Computed values

| Crystal | Case | Theory | Remark | ¹¹⁵In quadrupolar coupling constant C_Q [MHz] |
|---|---|---|---|---|
| amorphous InGaZnO4 | In atom (bonded to 6 O; 3.76 Å from the defect) at interstitial H (charge -1; as a hydroxyl; nearest metals In at 2.6 Å, Zn at 2.6 Å, Ga at 2.7 Å, Ga at 2.8 Å and In at 3.0 Å) | HSE06 on r²SCAN geometries | such values missed their lab check, which had only other elements; a learned potential made the glass; metals trap two of the electrons, and in HSE06 such forms are almost never as stable as charge +1; includes a lasting rearrangement of the glass; the sign means little, as η is near 1 | -142 |